First-principles data

* RuAgCu2 (space group P2/m): WC density of electronic states g(E) within roughly 0.2 eV on either side of the Fermi level 0.450 states/eV per atom, average v_F 4.798 10⁵ m/s
* Ta2CrAg (space group P4/mmm): vdW-DF3-opt2 density of electronic states g(E) within roughly 0.2 eV on either side of the Fermi level 0.899 states/eV per atom, average v_F 2.837 10⁵ m/s
* NbCoCu4 (space group F-43m), -3% biaxial strain in the (001) plane: r2SCAN meta-GGA (remark: doubtful: the average over energy may be far from the value at the Fermi level itself, and can even change the other way) density of electronic states g(E) within roughly 0.2 eV on either side of the Fermi level 0.372 states/eV per atom
* NbGaF3 (space group Pm-3m): rev-vdW-DF2 density of electronic states g(E) within roughly 0.2 eV on either side of the Fermi level 1.237 states/eV per atom
* D03 Cu3Sn: HSE06 hybrid DFT density of electronic states g(E) within roughly 0.2 eV on either side of the Fermi level 0.168 states/eV per atom, average v_F 15.73 10⁵ m/s
* Co2Pt3 (space group C2/m): DFT (PBEsol) density of electronic states g(E) within roughly 0.2 eV on either side of the Fermi level 1.090 states/eV per atom, spin polarization near the Fermi level -48.82 %, largest local spin magnetic moment μ_spin 1.895 Bohr magnetons
* RuAl3 (space group P63/mmc), -2% biaxial strain in the (11-20) plane: r2SCAN+rVV10 density of electronic states g(E) within roughly 0.2 eV on either side of the Fermi level 0.259 states/eV per atom
* Zn4GeSb3 (space group Pm-3m), on the lattice of Au4GeSb3: GAM density of electronic states g(E) within roughly 0.2 eV on either side of the Fermi level 0.586 states/eV per atom
* TaRhAu (space group I4mm): HSE12s density of electronic states g(E) within roughly 0.2 eV on either side of the Fermi level 0.436 states/eV per atom, average v_F 4.551 10⁵ m/s
* Fe5Tl (space group P4/mmm): optPBE-vdW density of electronic states g(E) within roughly 0.2 eV on either side of the Fermi level 0.923 states/eV per atom, spin polarization near the Fermi level -43.14 %, largest local spin magnetic moment μ_spin 2.584 Bohr magnetons
* TaZrAl4 (space group F-43m), on the lattice of HfZrAl4: r2SCAN meta-GGA density of electronic states g(E) within roughly 0.2 eV on either side of the Fermi level 0.444 states/eV per atom
* SrHg2InBi (space group C2/m): DFT (PBEsol) (remark: doubtful) density of electronic states g(E) within roughly 0.2 eV on either side of the Fermi level 0.253 states/eV per atom
* Y2Ag4In3 (space group P-3m1): HSE12 density of electronic states g(E) within roughly 0.2 eV on either side of the Fermi level 0.231 states/eV per atom
* Pd2Pt6In (space group Imm2), +1.5% biaxial strain in the (100) plane: r2SCAN meta-GGA density of electronic states g(E) within roughly 0.2 eV on either side of the Fermi level 0.960 states/eV per atom, E_strain 3.629 meV per atom, mean biaxial stress (tension positive) 2.327 GPa
* ZrHf2Al4 (space group I4/mmm): AM05 density of electronic states g(E) within roughly 0.2 eV on either side of the Fermi level 0.582 states/eV per atom
* AgIn5 (space group Cmmm): vdW-DF-cx density of electronic states g(E) within roughly 0.2 eV on either side of the Fermi level 0.432 states/eV per atom